DFT (LDA) run on paratellurite (TeO2), (100)-oriented surface, 7.3 Å film (remark: doubtful: it includes the strain energy of another functional's geometry) finished: surface energy = 0.59 J/m2
MACE-MPA-0 (machine-learned potential) run on CdCo2F6 (P-31m), (10-10) surface, 13.4 Å film finished: surface energy = 0.62 J/m2
r²SCAN+SOC run on WZnO4 (P21/c, #14), (010)-oriented surface, 11.7 Å film finished: surface energy = 0.40 J/m2
DFT-r2SCAN run on KNO2 (P21/c, #14), (001)-oriented surface, 16.8 Å film finished: surface energy = 0.14 J/m2